DFT results

* CaMgZnSi2 (I-4m2): LDA formation energy per atom -0.34 eV atom⁻¹
* LiLuNiPb (F-43m): EV93 (remark: doubtful) one-third of the trace of the high-frequency dielectric tensor 26.72, mean long-wavelength refractive index 5.170